CrPt3Se8 [C2/m] by r2SCAN+rVV10 => total magnetic moment per atom 0.23 Bohr magnetons per atom
Hf4AlC2As [P-6m2] by PBEsol => density of states N(E) averaged over approximately E_F ± 0.2 eV 0.436 states/eV per atom
yttrium scandium gallium nitride (Y2ScGaN4) [No. 25] by HSE06 => calculated bandgap energy 1.62 eV
C1 K1 N5 O2 [No. 9] by PBEsol (remark: doubtful) => m_e* 5.52 m_0
Cl1 Ge1 H2 I1 [No. 33] by HSE06+D3 => mass density 2.993 g cm⁻³, mean nearest-neighbor separation 1.844 Å, length of lattice vector a 9.166 Å, cell parameter along the b axis 4.616 Å, unit cell dimension c 24.86 Å, average distance from the Ge site to its 2 nearest neighbors 1.514 Å
lead tungsten titanium oxide (Pb2WTiO6) [No. 12] by r2SCAN => volume per atom 12.6 Å³ per atom
intermetallic CoZnAl2 [No. 63] by MACE-MPA-0 (machine-learned potential) => formation enthalpy -0.26 eV atom⁻¹
Ge1 Se2 [No. 205] by rev-vdW-DF2 => S-wave velocity of the polycrystalline material 1.287 km/s, Debye temperature derived from elastic moduli 148.1 K